Simulation summary

Compound; Symmetry; System; Theory; Remark; Result
CsCdF₃ (cesium cadmium fluoride); R3̄m; point defect Ca_Cs, under +3% of biaxial strain in the (111) plane (on the ordered crystal's own axes), 1 in 8; AM05; doubtful; substitution energy E_sub -0.17 eV
Sn₂TiSe₆; P3̄m1; point defect Sn_Ti⁰, 36-atom cell, from the pure elements; PBE+D3(BJ); -; formation enthalpy 2.17 eV
chalcopyrite cadmium silicon arsenide; I4̄2d; (110) slab, 6.3 Å film; GGA-PBE; -; "average nearest-neighbor distance 2.424 angstrom; slab thickness between the outermost nuclei 5.139 angstrom; minimum nearest-neighbour distance 2.279 angstrom"
orthorhombic NiGe; Pnma; -; GGA-PBEsol; -; enthalpy of formation -0.38 eV atom⁻¹
Ga₂InSb₃; Imm2; (100) slab, 8.8 Å film; GGA-PBE; -; computed smallest valence-to-conduction band gap at the same k-point 0.770 eV
Ba₂PCl; R3̄m; point defect Se_Cl, 1 in 7; GGA-PBEsol; -; "cell spin magnetic moment 0.998 Bohr magnetons; largest on-site spin moment 0.055 Bohr magnetons"
Al₃NiPtCo; Amm2; -; SevenNet-l3i5 (machine-learned potential); without LO-TO splitting; ω_max(Γ) 374 cm⁻¹
SnSi₅Ge₆; Cm; point defect V_Ge⁰ (site 4 of 6), 36-atom cell; HSEsol; -; "cell spin magnetic moment 1.991 Bohr magnetons; largest on-site spin moment 0.134 Bohr magnetons"
α-TiCl3; R-3; sheet, 2 layers; PBE+D3(BJ); -; "average nearest-neighbor distance 2.412 angstrom; vertical distance between the top and bottom atoms 8.721 angstrom; mean interlayer spacing ⟨d⟩ 5.899 angstrom"
PbI₂ (lead iodide); Cmce; 2D sheet, 3 layers; HSE06@PBE; -; valence band maximum below the vacuum level 6.58 eV
MoSeS; P-3m1; Bi substituting for Mo (next to 6 S), 1 in 12; GGA-PBEsol; -; computed gap between the highest occupied and lowest unoccupied levels 0.000 eV
B-type Sc2O3; C2/m; (100) surface, 4.3 Å film; GGA-PBE; -; valence band maximum below the vacuum level 5.64 eV
Ta2Nb3WC6; C2/m; (100) surface, 4.7 Å film; PET-OMAD-S (machine-learned potential); -; specific surface energy 3.28 J m⁻²
MgTaReZn; F-43m; Cr substituting for Re, 1 in 8; GGA-PBEsol; -; substitution energy E_sub 1.11 eV
In₃Sc₅N₈; Cmm2; -; GGA-PBEsol; -; computed band gap 1.37 eV
Ga₂InP₂As; Cm; -; GGA-PBEsol; -; computed band gap 0.81 eV
AlBSb₂; R3m; point defect Pb_Al, 1 in 7; GGA-PBEsol; -; substitution energy E_sub 1.54 eV
ZrHfSi₂; Pmn2₁; (100) slab, 3.8 Å film; GGA-PBEsol; -; "average nearest-neighbor distance 2.555 angstrom; slab thickness between the outermost nuclei 2.119 angstrom; minimum nearest-neighbour distance 2.414 angstrom"
CdMgSe₂; R3̄m; (112̄0) slab, 3.9 Å film; GGA-PBEsol; -; electron affinity (EA) 4.07 eV
gamma-triphosphorus pentanitride; -; (100) slab, 6.5 Å film; PET-OMat-S (machine-learned potential); -; specific surface energy 3.13 J m⁻²
IrCo₃C; Pm3̄m; -; DFT-LDA; doubtful; atomic volume 10.0 Å³/atom
InSbSeTe₂; R3m; 2D sheet, 2 layers; rev-vdW-DF2; doubtful; valence band maximum below the vacuum level 4.66 eV
CdMg₄O₅; R3̄m; -; GGA-PBE; -; computed band gap 2.30 eV
dhcp Co; P63/mmc; (0001) surface, 9.9 Å film; GGA-PBEsol; -; net magnetization 1.64 Bohr magnetons per atom